Computed values

| formula | system | theory | remark | XPS binding-energy shift of Ti 2p from the same atom's defect-free value [eV] |
|---|---|---|---|---|
| (010)-oriented monoclinic HfO2 between two (001)-oriented TiN electrodes with O added at an areal density of 3.7 nm⁻² | Ti atom (bonded to 5 N at 2.00 to 2.19 Å and 1 F at 2.21 Å; bonded to the added F; in the electrode's outer plane) at F on O's site (2.0 Å into the monoclinic HfO2(010) from the electrode's outer plane) in a stack | LAK ΔSCF on r²SCAN geometries | atoms' shifts narrowly missed their lab check; one small model of the interface | -0.44 |